diamond cubic Si [Fd-3m], Zn on Si's site next to interstitial O, charge -1, spin 1/2, about Cs symmetry, nucleus: Si with 4 Si at 2.36 to 2.37 Å, 5.56 Å from the atom with the most spin
functional: DD-PBE0 on HSE06 geometries
remark: the isotropic part lacks core polarization
isotropic part of the ²⁹Si hyperfine tensor: -37.8 MHz
anisotropic ²⁹Si hyperfine constant b (A∥ = a + 2b): -5.64 MHz

β-silicon nitride, O incorporated on the N sublattice neighboring C incorporated on the Si sublattice, charge 0, spin 1/2, on the N site with 3 Si at a mean 1.73 Å, about Cs symmetry, nucleus: Si with 4 N at 1.72 to 1.77 Å, 2.79 Å from the atom with the most spin, mean of 2 alike
functional: PBEsol on HSE06 geometries
remark: the isotropic part lacks core polarization
isotropic part of the ²⁹Si hyperfine tensor: -4.88 MHz
anisotropic ²⁹Si hyperfine constant b (A∥ = a + 2b): -1.42 MHz

4H-silicon carbide, interstitial Si, 4H polytype, charge -1, spin 1/2, about C1 symmetry, nucleus: Si with 2 C at 1.84 to 1.87 Å and 4 Si at 2.04 to 2.55 Å, part of the defect, 2.04 Å from the atom with the most spin
functional: r2SCAN on HSE06 geometries
remark: this charge is never the stable one; rough, as it's sensitive to the k-mesh; the isotropic part lacks core polarization
isotropic part of the ²⁹Si hyperfine tensor: -2.28 MHz
anisotropic ²⁹Si hyperfine constant b (A∥ = a + 2b): -4.12 MHz